Formula, System, Functional, Remark, Result
"freestanding ZrO2 membrane with (010) faces and 6 cation layers, derived from the polar oIII polymorph (Pca2_1)", "polar axis c, 2×1 cell, bare, doped with 2 La for Zr and 1 O vacancy per 54 Å² cell, dopants in the middle layers", one-shot HSE06 on r²SCAN+rVV10 orbitals and geometries, not checked against measurements; the doped film is only metastable, "solution energy (hexagonal La2O3 consumed, monoclinic ZrO2 formed) -0.039 eV per La"
a free-standing (001) film of 6 cation layers cut from monoclinic (P21/c) Hf0.5Zr0.5O2, "Hf and Zr in alternate planes, 2×1 cell, bare, doped with 2 La for Hf and 1 O vacancy per 53 Å² cell, dopants in the middle layers", r²SCAN+rVV10, not checked against measurements, "solution energy (hexagonal La2O3 consumed, monoclinic HfO2 formed) 0.456 eV per La"